CaNi2P4 [I4/mmm] by r²SCAN → N_3d(E_F) of Ca in states/(eV·Ca atom) 0.083, N_3d(E_F) of Ni in states/(eV·Ni atom) 0.41, N_3p(E_F) of P in states/(eV·P atom) 0.17
CoIn(BO3)2 [R-3] by r²SCAN+U → CBM effective mass 6.20 mₑ
Y4SnBi3 [Pm-3m] by r²SCAN+rVV10 → spectral reflectance R(λ) at 450 nm 37 %, spectral reflectance R(λ) at 550 nm 34 %, spectral reflectance R(λ) at 633 nm 35 %, spectral reflectance R(λ) at 650 nm 35 %
K2MnRh2S6 [C2/m] by r²SCAN → ΔH_f -0.94 eV atom⁻¹
Tl3Ce3HfS8 [R-3m] by r²SCAN+rVV10 → CBM effective mass 0.80 mₑ
Rh2SeSCl2 [Cm] by r²SCAN+rVV10 shifted to the HSE06 gap → index of refraction at 40° to the a-axis for a wavelength of 589 nm 2.97, n_b(589 nm) 3.52, 589 nm refractive index for polarization 13° off the c-axis 3.56
BeAlSiO4(OH) [P21/c] by r²SCAN → electron density-of-states effective mass 0.48 mₑ, effective density of states at the conduction band edge at room temperature 8.3e+18 cm^-3, splitting between the lowest and second-lowest conduction bands 0.62 eV, effective mass of a hole (m*_h) 3.3 mₑ, hole DOS effective mass 8.4 mₑ, effective density of states for holes at room temperature 6.1e+20 cm^-3
Y3Zn3Al8 [Immm] by r²SCAN → calculated E_gap 0.00 eV
C4H12N6O4S2 [C2/c] by r²SCAN+rVV10 → electric field gradient (EFG) V_zz at sulfur nuclei 16.7 ×10²¹ V/m², asymmetry parameter η of the S EFG tensor 0.94, absolute value of the nuclear quadrupole coupling constant of sulfur 28.1 MHz, highest nuclear quadrupole resonance frequency of sulfur 16.0 MHz
Y4AsS2 [C2/m] by r²SCAN → ħω_p 2.27 eV, Fermi velocity v_F (rms) 3.31 ×10⁵ m/s, figure of merit ρ_0λ 33.5 ×10⁻¹⁶ Ω m², ħω_p,min 2.11 eV, maximum plasma frequency 2.38 eV, ρλ product along the best axis 29.0 ×10⁻¹⁶ Ω m²
CuScOSe [P4/nmm] by r²SCAN → elastic modulus c11 203 GPa, elastic modulus c12 64.2 GPa, elastic modulus c13 59.5 GPa, elastic modulus c33 145 GPa, elastic modulus c44 17.3 GPa, elastic modulus c66 58.1 GPa
GdRuIrSi2 [I-4m2] by r²SCAN → average atomic basin volume of gadolinium from Bader analysis 16.4 Å3, average atomic basin volume of ruthenium from Bader analysis 18.7 Å3, average atomic basin volume of iridium from Bader analysis 22.3 Å3, average atomic basin volume of silicon from Bader analysis 12.9 Å3
Fe2Pd3Pt [Cmcm] by r²SCAN+SOC → magnetocrystalline anisotropy constant 0.72 MJ/m³, E_MCA 0.19 meV per magnetic atom, magnetocrystalline anisotropy field μ₀H_A 1.7 T, magnetic hardness parameter κ 0.89, theoretical limit of the magnetic energy product (BH)_max 225 kJ/m³, spin part of the magnetisation 1.06 T
LaCoN [P42/mmc] by r²SCAN → elastic modulus c11 288 GPa, elastic modulus c12 54.0 GPa, elastic modulus c13 72.0 GPa, elastic modulus c33 208 GPa, elastic modulus c44 42.4 GPa, elastic modulus c66 31.0 GPa
Hf3CoCu2Al3 [P-62m] by r²SCAN → ratio of absorption cross-section to particle volume for a small sphere suspended in water at wavelengths of 400 to 700 nm 14 μm²/μm³, ratio of absorption cross-section to particle volume for a small sphere suspended in water at wavelengths of 700 to 1350 nm 5.4 μm²/μm³
RhIr5Ga6 [Cmmm] by r²SCAN → bandgap calculated with spin–orbit coupling (SOC) 0.00 eV
Ca2Pd2Ag3 [C2/m] by r²SCAN → interband imaginary permittivity ε″ at 0.5 eV 53, interband imaginary permittivity ε″ at 0.75 eV 50, interband imaginary permittivity ε″ at 1 eV 29, interband imaginary permittivity ε″ at 1.25 eV 17, interband imaginary permittivity ε″ at 1.5 eV 13, interband imaginary permittivity ε″ at 2 eV 9.3
Pd3Pt4In2 [C2/m] by r²SCAN → N_4d(E_F) of Pd in states/(eV·Pd atom) 0.50, N_5d(E_F) of Pt in states/(eV·Pt atom) 0.53, N_5s(E_F) of In in states/(eV·In atom) 0.056, N_5p(E_F) of In in states/(eV·In atom) 0.20
Zr6PdZn5 [Immm] by r²SCAN (remark: metallic, and in good metals electrons carry most of the heat) → ratio of bulk to shear moduli (K/G) 3.16, speed of sound (longitudinal) 4.76 km s⁻¹, transverse sound velocity 2.24 km s⁻¹, v_m 2.52 km s⁻¹, Debye temperature (Θ_D) 284 K, κ_min 0.74 W m⁻¹ K⁻¹
Co15O28 [P-1] by r²SCAN+U shifted to the HSE06 gap → calculated onset–gap separation (E_onset − E_gap) 0.02 eV, direct-transition absorption onset at α = 10 × 10⁴ cm⁻¹ 2.49 eV, 589 nm absorption coefficient due to k-conserving transitions 2.1 per μm, ideal solar cell efficiency η (thickness L = 0.5 μm, direct absorption) 20.9 %
UPuN2 [R-3m] by r²SCAN → L* 72, a* (CIELAB colour) -7, b* coordinate in CIELAB colour space 8, chroma C* 10
C6H10Ba2O12S2 [P21/m] by r²SCAN+rVV10 → theoretical density 2.83 g/cm^3
Ca2Pd3Ga2 [C2/m] by r²SCAN (remark: metallic, and in good metals electrons carry most of the heat) → ratio of bulk to shear moduli (K/G) 2.47, speed of sound (longitudinal) 4.12 km s⁻¹, transverse sound velocity 2.11 km s⁻¹, v_m 2.37 km s⁻¹, Debye temperature (Θ_D) 262 K, κ_min 0.64 W m⁻¹ K⁻¹
TaMnGe [Pnma] by r²SCAN → average atomic basin volume of tantalum from Bader analysis 15.1 Å3, average atomic basin volume of manganese from Bader analysis 11.9 Å3, average atomic basin volume of germanium from Bader analysis 17.0 Å3